Computed values

NaBaIrH$_6$ (space group F$\bar{4}$3m, No. 216)
functional: PBEsol, Reuss's bound at 300 K
Reuss-averaged bulk modulus at 300 K (PBEsol): 32 GPa

strontium metatantalate (space group P$\bar{3}$1m, No. 162)
functional: PBEsol, Reuss's bound at 300 K
Reuss-averaged bulk modulus at 300 K (PBEsol): 84.2 GPa

Sc$_2$HfSnB (space group P4/mmm, No. 123)
functional: PBEsol, Reuss's bound at 300 K
Reuss-averaged bulk modulus at 300 K (PBEsol): 100.3 GPa

SrAlSi (space group P$\bar{6}$m2, No. 187)
functional: PBEsol, Reuss's bound at 300 K
Reuss-averaged bulk modulus at 300 K (PBEsol): 49.1 GPa

B2 MgTl (space group Pm$\bar{3}$m, No. 221)
functional: PBEsol, Reuss's bound at 300 K
Reuss-averaged bulk modulus at 300 K (PBEsol): 35 GPa

Th$_2$Mo$_2$C$_3$ (space group C2/m, No. 12)
functional: PBEsol, Reuss's bound at 300 K
Reuss-averaged bulk modulus at 300 K (PBEsol): 168 GPa

Cu$_3$Ge$_4$As$_7$ (space group C2, No. 5)
functional: PBEsol, Reuss's bound at 300 K
Reuss-averaged bulk modulus at 300 K (PBEsol): 72.6 GPa

ZrOsP (space group P$\bar{6}$2m, No. 189)
functional: PBEsol, Reuss's bound at 300 K
Reuss-averaged bulk modulus at 300 K (PBEsol): 239 GPa

Y$_2$CuAg$_2$ (space group I4/mmm, No. 139)
functional: PBEsol, Reuss's bound at 300 K
Reuss-averaged bulk modulus at 300 K (PBEsol): 78.2 GPa

NdRe$_2$Si$_2$ (space group Imma, No. 74)
functional: PBEsol, Reuss's bound at 300 K
Reuss-averaged bulk modulus at 300 K (PBEsol): 148 GPa

GaSi$_2$As (space group P3m1, No. 156)
functional: PBEsol, Reuss's bound at 300 K
Reuss-averaged bulk modulus at 300 K (PBEsol): 78.5 GPa

alpha-IrSn$_4$
functional: PBEsol, Reuss's bound at 300 K
Reuss-averaged bulk modulus at 300 K (PBEsol): 87.2 GPa

Ga3Si5P2 (space group R3m)
functional: PBEsol, Reuss's bound at 300 K
Reuss-averaged bulk modulus at 300 K (PBEsol): 82.3 GPa

YBe2 (space group Fd-3m)
functional: PBEsol, Reuss's bound at 300 K
Reuss-averaged bulk modulus at 300 K (PBEsol): 72 GPa

Dy$_2$NiAs$_2$ (space group P6$_3$/mmc, No. 194)
functional: PBEsol, Reuss's bound at 300 K
Reuss-averaged bulk modulus at 300 K (PBEsol): 101 GPa

La3CdO (space group Pm-3m)
functional: PBEsol, Reuss's bound at 300 K
Reuss-averaged bulk modulus at 300 K (PBEsol): 66 GPa

Rh2Te3 (space group R-3c)
functional: PBEsol, Reuss's bound at 300 K
Reuss-averaged bulk modulus at 300 K (PBEsol): 105 GPa

PrOs2Si2 (space group I4/mmm)
functional: PBEsol, Reuss's bound at 300 K
Reuss-averaged bulk modulus at 300 K (PBEsol): 155 GPa

TaNb$_4$Sb$_2$Te$_2$ (space group Cm, No. 8)
functional: PBEsol, Reuss's bound at 300 K
Reuss-averaged bulk modulus at 300 K (PBEsol): 101.1 GPa

TcSiP (space group Cm, No. 8)
functional: PBEsol, Reuss's bound at 300 K
Reuss-averaged bulk modulus at 300 K (PBEsol): 195 GPa

Sc$_3$InO (space group Pm$\bar{3}$m, No. 221)
functional: PBEsol, Reuss's bound at 300 K
Reuss-averaged bulk modulus at 300 K (PBEsol): 102 GPa

ZrTiN$_2$ (space group R$\bar{3}$m, No. 166)
functional: PBEsol, Reuss's bound at 300 K
Reuss-averaged bulk modulus at 300 K (PBEsol): 265.3 GPa

Er$_2$NiGa$_3$ (space group Cm, No. 8)
functional: PBEsol, Reuss's bound at 300 K
Reuss-averaged bulk modulus at 300 K (PBEsol): 90.2 GPa

La$_3$Th$_5$ (space group Im$\bar{3}$m, No. 229)
functional: PBEsol, Reuss's bound at 300 K
Reuss-averaged bulk modulus at 300 K (PBEsol): 42.7 GPa

aluminum tetraoxycarbide (space group Cmc2$_1$, No. 36)
functional: PBEsol, Reuss's bound at 300 K
Reuss-averaged bulk modulus at 300 K (PBEsol): 123.1 GPa

HoPd4Ge3 (space group P4/mmm, No. 123)
functional: PBEsol, Reuss's bound at 300 K
Reuss-averaged bulk modulus at 300 K (PBEsol): 127.1 GPa

SrGd2B2N4 (space group Immm)
functional: PBEsol, Reuss's bound at 300 K
Reuss-averaged bulk modulus at 300 K (PBEsol): 129.9 GPa

Zr3AlN (space group Cmcm)
functional: PBEsol, Reuss's bound at 300 K
Reuss-averaged bulk modulus at 300 K (PBEsol): 138.8 GPa

NaTmTl$_4$Pb$_2$ (space group I4/mmm, No. 139)
functional: PBEsol, Reuss's bound at 300 K
Reuss-averaged bulk modulus at 300 K (PBEsol): 40 GPa

LiSrBi (space group P4/nmm, No. 129)
functional: PBEsol, Reuss's bound at 300 K
Reuss-averaged bulk modulus at 300 K (PBEsol): 29 GPa

NdGaSb$_2$ (space group I$\bar{4}$2d, No. 122)
functional: PBEsol, Reuss's bound at 300 K
Reuss-averaged bulk modulus at 300 K (PBEsol): 63.5 GPa

Sc$_4$Ir$_7$Si$_6$ (space group Im$\bar{3}$m, No. 229)
functional: PBEsol, Reuss's bound at 300 K
Reuss-averaged bulk modulus at 300 K (PBEsol): 199.7 GPa